When a Ga atom (with a share of the trapped electrons; neighbours O at 1.84, 1.87 and 1.88 Å; nearest metal In at 2.63 Å; 5.1 Å from the defect) at interstitial H (charge -1; as a hydroxyl; nearest metals Zn at 2.3 Å, Ga at 2.3 Å, In at 2.6 Å, Ga at 2.7 Å and Ga at 3.2 Å) in amorphous InGaZnO4 is calculated with LAK ΔSCF on r2SCAN geometries (remark: not checked against measurements; a learned potential made the glass; it may ionize in a larger cell; metals trap two of the electrons, and in HSE06 such forms are almost never as stable as charge +1; includes a lasting rearrangement of the glass; without the cell's charged background, about 0.2 eV higher per unit of positive charge), the core-level Ga 2p binding-energy shift (relative to its element's mean in the defect-free film) is -1.00 eV.
When a Ga atom (neighbours O at 1.86, 1.88, 2.04 and 2.16 Å; H at 1.64 Å; nearest metal Ga at 3.08 Å; 1.64 Å from the defect) at an O vacancy holding two H (charge +2; as one H on metal and a hydroxyl; the missing O was bonded to 3 Ga; nearest metals Ga at 1.8 Å, Ga at 1.8 Å, Ga at 2.6 Å, Ga at 3.1 Å and Ga at 3.5 Å) in amorphous Ga2O3 is calculated with HSE06 ΔSCF on r2SCAN geometries (remark: not checked against measurements; a learned potential made the glass; without the cell's charged background, about 0.2 eV higher per unit of positive charge), the core-level Ga 2p binding-energy shift (relative to its element's mean in the defect-free film) is 0.62 eV.
When the point defect V_As in zinc-blende gallium arsenide in F-43m (charge +3, atom: Ga with 3 As at 2.39 Å, 3.0 Å from the defect) is calculated with r2SCAN ΔSCF (remark: such values missed their lab check, which had only other elements; one k-point can split like atoms by about 0.3 eV; less sure, as charge may have moved towards the hole), the core-level Ga 2p binding-energy shift (relative to the perfect crystal) is 1.19 eV and the final-state (screening) part of the Ga 2p shift (relative to the perfect crystal) is -0.04 eV.